Computed values

[rev-vdW-DF2] TiAsI [P3m1, no. 156], atomically thin sheet, 1 monolayer (remark: doubtful): E_vac − E_CBM = 4.89 eV
[r2SCAN meta-GGA] Si2CGe [Pmn21, no. 31], (110) slab, film 12.7 angstroms in thickness: E_vac − E_CBM = 4.43 eV
[DFT (PBE)] Sn5Ge5H4, atomically thin sheet: E_vac − E_CBM = 4.16 eV
[DFT (PBE)] orthorhombic MgSiN2 [Pna21], (100) surface, 8.0 Å film: E_vac − E_CBM = 2.65 eV
[DFT (PBEsol)] GaSb, (110) slab, film 10.8 angstroms in thickness: E_vac − E_CBM = 4.07 eV [experimental value: electron affinity = 4.06 eV (single crystal, (110) face, photoelectric threshold minus gap)]
[DFT-LDA] α-PbO, atomically thin sheet, 2-layer-thick film: E_vac − E_CBM = 2.65 eV
[HSE06 hybrid DFT] beta-NaS, (11-20) slab, film 8.9 angstroms in thickness: E_vac − E_CBM = 2.04 eV
[vdW-DF2] K2HCl [R-3m, no. 166], (11-20) slab, film 6.4 angstroms in thickness: E_vac − E_CBM = 0.92 eV
[DFT (PBEsol)] Cd3SeTe2 [Imm2, no. 44], (100) slab, film 9.0 angstroms in thickness: E_vac − E_CBM = 4.00 eV
[r²SCAN+rVV10] wurtzite ZnS [P63mc], (11-20) surface, 5.8 Å film: E_vac − E_CBM = 3.20 eV [experimental value: ZnS (cubic, F-43m): electron affinity = 3.9 eV (298 K)]
[HSE06@PBE] WMoS4 [Cm, no. 8], atomically thin sheet, 2-layer-thick film (remark: doubtful): E_vac − E_CBM = 3.76 eV
[DFT (PBE)] SnSiO4 [P-421m, no. 113], (100) slab, film 9.1 angstroms in thickness: E_vac − E_CBM = 5.55 eV
[HSE06@PBE] BiSbTe3 [P21/m, no. 11], atomically thin sheet, 2-layer-thick film: E_vac − E_CBM = 4.14 eV
[DFT (PBE)] Zn5SeTe4 [I-4, no. 82], (100) slab, film 18.9 angstroms in thickness: E_vac − E_CBM = 4.00 eV
[DFT (PBE)] SnPb3O4, atomically thin sheet (remark: doubtful): E_vac − E_CBM = 2.56 eV
[HSE06 hybrid DFT] CsGaS2-mC16, (001) slab, film 13.8 angstroms in thickness: E_vac − E_CBM = 2.25 eV
[DFT-LDA] zinc-blende BeTe, (110) slab, film 6.0 angstroms in thickness: E_vac − E_CBM = 4.62 eV
[DFT-LDA] 1T-HfS2, atomically thin sheet, 3-layer-thick film: E_vac − E_CBM = 5.53 eV
[HSE06@PBE] half-Heusler LiMgAs, (110) slab, film 4.4 angstroms in thickness: E_vac − E_CBM = 2.67 eV
[DFT (PBE)] TlBiTe2 [R-3m, no. 166], (11-20) slab, film 4.5 angstroms in thickness: E_vac − E_CBM = 3.64 eV
[SCAN] Ga2AlPAs2 [P3m1], (11-20) surface, 10.0 Å film: E_vac − E_CBM = 4.30 eV
[HSEsol] Ga2SSe, atomically thin sheet (remark: doubtful): E_vac − E_CBM = 3.86 eV
[PW91] rhombohedral WS2, atomically thin sheet, 1 monolayer: E_vac − E_CBM = 3.80 eV
[HSE06 hybrid DFT] SrLi4CTe [R3m, no. 160], (11-20) slab, film 10.6 angstroms in thickness (remark: doubtful: the cells may differ in a second way, such as a distortion that only some of them made, so their differences needn't come from the stated change): E_vac − E_CBM = 2.36 eV